First-principles data

rhombohedral ordered Sr1.5Ca0.5NF (space group R-3m, No. 166) was studied in HSE06, where its volume equals 18.2 Å³/atom.
PbSi5 (space group C2/m) (+2.4% biaxial strain in the (001) plane) was studied in PET-OMAD-S (machine-learned potential), where its volume equals 23.5 Å³/atom.